We ran PBEsol + non-self-consistent spin-orbit coupling on rescaled r2SCAN geometries on a self-supporting film (orientation (111), thickness 0.76 nm) of osmium monosilicide (OsSi) in #221 (9-atomic-layer slab, Si termination on both surfaces, 300 K, current ∥ [1-21]) (remark: not checked against measurements) and found that its ballistic-limit G/W is 5.84 G₀/nm, its ballistic conductance per unit cross-sectional area is 0.593 ×10¹⁵ S/m², its area-normalized ballistic conductance relative to bulk is 1.73 and its bulk-normalized conductivity (CRTA, same τ as bulk) is 1.01.

When a free-standing 1.34 nm thick (100) film of TaC in Fm-3m (6 atomic layers, 300 K, current along [001]) is calculated with r²SCAN (remark: not checked against measurements), the ballistic-limit G/W is 14.9 G₀/nm, the ballistic conductance per unit cross-sectional area is 0.864 ×10¹⁵ S/m², the area-normalized ballistic conductance relative to bulk is 0.918 and the bulk-normalized conductivity (CRTA, same τ as bulk) is 0.837.

When a free-standing 1.95 nm thick (100) film of OsAl in Pm-3m (13 atomic layers, both faces Al-terminated, 300 K, current along [011]) is calculated with r²SCAN (remark: not checked against measurements), the ballistic Landauer conductance per unit width at μ − EF = -0.2 eV is 29.0 G₀/nm, the ballistic Landauer conductance per unit width at μ − EF = -0.1 eV is 28.3 G₀/nm, the ballistic Landauer conductance per unit width at μ − EF = +0.1 eV is 24.7 G₀/nm and the ballistic Landauer conductance per unit width at μ − EF = +0.2 eV is 21.8 G₀/nm.

We ran PBEsol + non-self-consistent spin-orbit coupling on rescaled r2SCAN geometries on a self-supporting film (orientation (0001), thickness 3.1 nm) of Al3Pd2 in #164 ([11-20] transport at 300 K, 30 atomic layers, two Al-terminated surfaces with an as-cut outer Al–Pd interlayer distance of 1.02 Å) (remark: not checked against measurements) and found that its ballistic Landauer conductance per unit width at μ − EF = -0.2 eV is 22.6 G₀/nm, its ballistic Landauer conductance per unit width at μ − EF = -0.1 eV is 22.9 G₀/nm, its ballistic Landauer conductance per unit width at μ − EF = +0.1 eV is 20.0 G₀/nm and its ballistic Landauer conductance per unit width at μ − EF = +0.2 eV is 20.4 G₀/nm.

When a self-supporting film (orientation (110), thickness 1.14 nm) of copper (Cu) in #225 (9 atomic planes, ordered array of 5.5 O adatoms per nm² on the upper surface, at 300 K, current flow in the [1-10] direction) is calculated with PBEsol on rescaled r2SCAN geometries (remark: not checked against measurements), the ballistic Landauer conductance per unit width at μ − EF = -0.2 eV is 8.62 G₀/nm, the ballistic Landauer conductance per unit width at μ − EF = -0.1 eV is 8.88 G₀/nm, the ballistic Landauer conductance per unit width at μ − EF = +0.1 eV is 10.6 G₀/nm and the ballistic Landauer conductance per unit width at μ − EF = +0.2 eV is 10.1 G₀/nm.